Computed values

Calculations on monoclinic AuGeAs<sub>2</sub> [C2/m, #12] with r2SCAN meta-GGA yield a lowest zone-center optical phonon frequency (negative if imaginary) of 47.49 cm-1.

With DFT (PBEsol), we obtain for Mn5Cu [Cmmm] (remark: doubtful) a lowest zone-center optical phonon frequency (negative if imaginary) of 152.8 cm-1.

With r2SCAN meta-GGA, we obtain for orthorhombic germanium(IV) selenide (GeSe<sub>2</sub>) [C222<sub>1</sub>, #20] a lowest zone-center optical phonon frequency (negative if imaginary) of -32.56 cm-1, an ε<sub>∞</sub> (isotropic average) of 6.916 and a directionally averaged long-wavelength refractive index of 2.630. Experiment gives GeSe2 (phase not stated) a refractive index of 2.83 (at 589 nm, middle principal value).

With MACE-MPA-0 (machine-learned potential), we obtain for trigonal Pb<sub>2</sub>Co<sub>2</sub>ZrLa [P-3m1, #164] a lowest zone-center optical phonon frequency (negative if imaginary) of 79.72 cm-1.

Calculations on cubic InNi<sub>2</sub> [Fd-3m, #227] with SevenNet-l3i5 (machine-learned potential) yield a lowest zone-center optical phonon frequency (negative if imaginary) of 47.97 cm-1.

Calculations on AgTlI2 [I4/mcm] (at 4 GPa) with DFT (PBEsol) yield a lowest zone-center optical phonon frequency (negative if imaginary) of 25.36 cm-1.

Calculations on tetragonal MgSrK<sub>2</sub>P<sub>2</sub> [P-4m2, #115] with r2SCAN meta-GGA yield a lowest zone-center optical phonon frequency (negative if imaginary) of 64.17 cm-1.

Calculations on CdHg4Se4Te [I-4m2] with r2SCAN meta-GGA yield a lowest zone-center optical phonon frequency (negative if imaginary) of 11.30 cm-1.

With DFT (PBEsol), we obtain for trigonal ZnCd<sub>3</sub>S<sub>2</sub>Se<sub>2</sub> [P3m1, #156] a lowest zone-center optical phonon frequency (negative if imaginary) of 32.09 cm-1, a mean phonon thermal conductivity κ<sub>ph</sub> at a temperature of 300 K of 6.713 W m⁻¹ K⁻¹, a κ<sub>L</sub> perpendicular to c at 300 K of 7.044 W m⁻¹ K⁻¹, a lattice contribution to the c-axis thermal conductivity at 300 K of 6.052 W m⁻¹ K⁻¹ and a directionally averaged lattice thermal conductivity at 300 K without isotope scattering of 6.904 W m⁻¹ K⁻¹.

With HSE06 hybrid DFT, we obtain for Zr2CSb [P63/mmc] a lowest zone-center optical phonon frequency (negative if imaginary) of 82.74 cm-1.

With r2SCAN meta-GGA, we obtain for tetragonal Cu<sub>2</sub>PS<sub>4</sub> [I-42m, #121] (biaxial ε<sub>∥</sub> = +1.2%, (001) plane) a lowest zone-center optical phonon frequency (negative if imaginary) of 86.34 cm-1.

Calculations on monoclinic PtNb<sub>2</sub>Ta<sub>2</sub> [Cm, #8] (uniaxially strained by +3.6% along [010], zero transverse strain) with r2SCAN meta-GGA yield a lowest zone-center optical phonon frequency (negative if imaginary) of 85.42 cm-1.